HSE06 with spin–orbit coupling run on Sb2AsSe2 (C2/m), electrons finished: S (600 K, doping 1e+18 cm⁻³) = -234 μV/K, S (600 K, doping 1e+19 cm⁻³) = -279 μV/K, S (600 K, doping 1e+20 cm⁻³) = -132 μV/K, S (600 K, doping 1e+21 cm⁻³) = -48 μV/K
HSE06 with spin–orbit coupling run on F₆InKRb₂ (Fm3̄m), mobile electrons finished: S (600 K, doping 1e+18 cm⁻³) = -504 μV/K, S (600 K, doping 1e+19 cm⁻³) = -308 μV/K, S (600 K, doping 1e+20 cm⁻³) = -132 μV/K
HSE06 with spin–orbit coupling run on 2H-WTe2 (P63/mmc), electrons finished: S (600 K, doping 1e+18 cm⁻³) = -672 μV/K, S (600 K, doping 1e+19 cm⁻³) = -474 μV/K, S (600 K, doping 1e+20 cm⁻³) = -281 μV/K, S (600 K, doping 1e+21 cm⁻³) = -109 μV/K
r²SCAN with spin–orbit coupling run on YAgSe2 (P212121), holes finished: S (600 K, doping 1e+18 cm⁻³) = 521 μV/K, S (600 K, doping 1e+19 cm⁻³) = 325 μV/K, S (600 K, doping 1e+20 cm⁻³) = 147 μV/K, S (600 K, doping 1e+21 cm⁻³) = 67 μV/K
r²SCAN with spin–orbit coupling run on Al₄As₄CdS (R3m), hole carriers finished: S (600 K, doping 1e+18 cm⁻³) = 546 μV/K, S (600 K, doping 1e+19 cm⁻³) = 352 μV/K, S (600 K, doping 1e+20 cm⁻³) = 184 μV/K, S (600 K, doping 1e+21 cm⁻³) = 83 μV/K
HSE06 with spin–orbit coupling run on cubic CdS (F4̄3m), hole carriers finished: S (600 K, doping 1e+18 cm⁻³) = 684 μV/K, S (600 K, doping 1e+19 cm⁻³) = 486 μV/K, S (600 K, doping 1e+20 cm⁻³) = 292 μV/K, S (600 K, doping 1e+21 cm⁻³) = 122 μV/K
r²SCAN with spin–orbit coupling run on CN₄Si₂ (Aea2), mobile electrons finished: S (600 K, doping 1e+18 cm⁻³) = -673 μV/K, S (600 K, doping 1e+19 cm⁻³) = -475 μV/K, S (600 K, doping 1e+20 cm⁻³) = -281 μV/K, S (600 K, doping 1e+21 cm⁻³) = -122 μV/K
r²SCAN with spin–orbit coupling run on LaNbO3(TeO3) (P-1), electrons (remark: The electrons are so heavy that they may hop rather than move in bands, which the calculation assumes) finished: S (600 K, doping 1e+18 cm⁻³) = -766 μV/K, S (600 K, doping 1e+19 cm⁻³) = -568 μV/K, S (600 K, doping 1e+20 cm⁻³) = -370 μV/K, S (600 K, doping 1e+21 cm⁻³) = -170 μV/K
HSE06 with spin–orbit coupling run on BiSe₂ (C2/m), mobile electrons finished: S (600 K, doping 1e+18 cm⁻³) = -523 μV/K, S (600 K, doping 1e+19 cm⁻³) = -334 μV/K, S (600 K, doping 1e+20 cm⁻³) = -181 μV/K, S (600 K, doping 1e+21 cm⁻³) = -60 μV/K
r²SCAN with spin–orbit coupling run on CaZrSi2O7 (C2), electrons finished: S (600 K, doping 1e+18 cm⁻³) = -763 μV/K, S (600 K, doping 1e+19 cm⁻³) = -565 μV/K, S (600 K, doping 1e+20 cm⁻³) = -367 μV/K, S (600 K, doping 1e+21 cm⁻³) = -177 μV/K
r²SCAN with spin–orbit coupling run on Ag₂GeMgTe₄ (I4̄2m), mobile electrons (remark: The undoped crystal's own electrons and holes change the coefficient by 10 μV/K or more up to 10¹⁹ per cm³ at 600 K and up to 10²⁰ at 900 K, and the second set's often at heavier doping and lower temperature too. Those values hang on the gap, and on giving electrons and holes the same relaxation time. r2SCAN usually makes a gap too narrow. HSE06 gives these bands a gap of 0.60 eV) finished: S (600 K, doping 1e+18 cm⁻³) = -163 μV/K, S (600 K, doping 1e+19 cm⁻³) = -258 μV/K, S (600 K, doping 1e+20 cm⁻³) = -154 μV/K, S (600 K, doping 1e+21 cm⁻³) = -64 μV/K
HSE06 with spin–orbit coupling run on SrCa2Te3 (Immm), electrons finished: S (600 K, doping 1e+18 cm⁻³) = -567 μV/K, S (600 K, doping 1e+19 cm⁻³) = -370 μV/K, S (600 K, doping 1e+20 cm⁻³) = -182 μV/K, S (600 K, doping 1e+21 cm⁻³) = -55 μV/K
r²SCAN with spin–orbit coupling run on β-Li₂O₄S, hole carriers (remark: The holes are so heavy that they may hop rather than move in bands, which the calculation assumes) finished: S (600 K, doping 1e+18 cm⁻³) = 881 μV/K, S (600 K, doping 1e+19 cm⁻³) = 683 μV/K, S (600 K, doping 1e+20 cm⁻³) = 485 μV/K, S (600 K, doping 1e+21 cm⁻³) = 287 μV/K
r²SCAN with spin–orbit coupling run on Fe₃H₂₂Mg₄Yb₄ (P4̄3m), hole carriers (remark: The undoped crystal's own electrons and holes change the coefficient by 10 μV/K or more up to 10²¹ per cm³ at 300 K, up to 10²¹ at 600 K and up to 10²¹ at 900 K, and the second set's often at heavier doping and lower temperature too. Those values, of which some even have their sign reversed, hang on the gap, and on giving electrons and holes the same relaxation time. r2SCAN can close a real gap. HSE06 gives these bands a gap of 1.35 eV; The holes are so heavy that they may hop rather than move in bands, which the calculation assumes) finished: S (600 K, doping 1e+18 cm⁻³) = -104 μV/K, S (600 K, doping 1e+19 cm⁻³) = -104 μV/K, S (600 K, doping 1e+20 cm⁻³) = -105 μV/K, S (600 K, doping 1e+21 cm⁻³) = -113 μV/K
hybrid DFT (HSE06) run on CsDyS2 (R-3m), holes finished: S (600 K, doping 1e+18 cm⁻³) = 677 μV/K, S (600 K, doping 1e+19 cm⁻³) = 479 μV/K, S (600 K, doping 1e+20 cm⁻³) = 286 μV/K, S (600 K, doping 1e+21 cm⁻³) = 133 μV/K
r²SCAN with spin–orbit coupling run on N₆Ta₃Y (P2₁/m), mobile electrons (remark: The undoped crystal's own electrons and holes change the coefficient by 10 μV/K or more up to 10¹⁸ per cm³ at 900 K, and the second set's often at heavier doping and lower temperature too. Those values hang on the gap, and on giving electrons and holes the same relaxation time. r2SCAN usually makes a gap too narrow. HSE06 gives these bands a gap of 1.29 eV) finished: S (600 K, doping 1e+18 cm⁻³) = -570 μV/K, S (600 K, doping 1e+19 cm⁻³) = -374 μV/K, S (600 K, doping 1e+20 cm⁻³) = -184 μV/K, S (600 K, doping 1e+21 cm⁻³) = -37 μV/K
r²SCAN with spin–orbit coupling run on AlF₆K₂Na (Fm3̄m), mobile electrons finished: S (600 K, doping 1e+18 cm⁻³) = -503 μV/K, S (600 K, doping 1e+19 cm⁻³) = -308 μV/K, S (600 K, doping 1e+20 cm⁻³) = -131 μV/K
HSE06 with spin–orbit coupling run on AgAlSTe (Cc), hole carriers finished: S (600 K, doping 1e+18 cm⁻³) = 690 μV/K, S (600 K, doping 1e+19 cm⁻³) = 493 μV/K, S (600 K, doping 1e+20 cm⁻³) = 305 μV/K, S (600 K, doping 1e+21 cm⁻³) = 142 μV/K
r²SCAN with spin–orbit coupling run on Ba3Si4 (P42/mnm), holes (remark: The undoped crystal's own electrons and holes change the coefficient by 10 μV/K or more up to 10¹⁹ per cm³ at 300 K, up to 10²⁰ at 600 K and up to 10²¹ at 900 K, and the second set's often at heavier doping and lower temperature too. Those values, of which some even have their sign reversed, hang on the gap, and on giving electrons and holes the same relaxation time. r2SCAN usually makes a gap too narrow. HSE06 gives these bands a gap of 0.33 eV) finished: S (600 K, doping 1e+18 cm⁻³) = -92 μV/K, S (600 K, doping 1e+19 cm⁻³) = -77 μV/K, S (600 K, doping 1e+20 cm⁻³) = 85 μV/K, S (600 K, doping 1e+21 cm⁻³) = 115 μV/K
HSE06 with spin–orbit coupling run on Ag2ZnIn2S5 (Cm), holes finished: S (600 K, doping 1e+18 cm⁻³) = 596 μV/K, S (600 K, doping 1e+19 cm⁻³) = 397 μV/K, S (600 K, doping 1e+20 cm⁻³) = 201 μV/K, S (600 K, doping 1e+21 cm⁻³) = 47 μV/K
r²SCAN with spin–orbit coupling run on C₅H₆BiCl₄N (Cc), hole carriers finished: S (600 K, doping 1e+18 cm⁻³) = 694 μV/K, S (600 K, doping 1e+19 cm⁻³) = 496 μV/K, S (600 K, doping 1e+20 cm⁻³) = 300 μV/K, S (600 K, doping 1e+21 cm⁻³) = 121 μV/K
HSE06 with spin–orbit coupling run on B₃InO₉Sr₃ (R3̄), hole carriers (remark: The holes are so heavy that they may hop rather than move in bands, which the calculation assumes) finished: S (600 K, doping 1e+18 cm⁻³) = 846 μV/K, S (600 K, doping 1e+19 cm⁻³) = 647 μV/K, S (600 K, doping 1e+20 cm⁻³) = 449 μV/K, S (600 K, doping 1e+21 cm⁻³) = 247 μV/K
r²SCAN with spin–orbit coupling run on Ba₂MgS₃ (Pnma), hole carriers finished: S (600 K, doping 1e+18 cm⁻³) = 663 μV/K, S (600 K, doping 1e+19 cm⁻³) = 466 μV/K, S (600 K, doping 1e+20 cm⁻³) = 274 μV/K, S (600 K, doping 1e+21 cm⁻³) = 114 μV/K
r²SCAN with spin–orbit coupling run on HoNaS₂ (R3̄m), hole carriers finished: S (600 K, doping 1e+18 cm⁻³) = 683 μV/K, S (600 K, doping 1e+19 cm⁻³) = 486 μV/K, S (600 K, doping 1e+20 cm⁻³) = 299 μV/K, S (600 K, doping 1e+21 cm⁻³) = 146 μV/K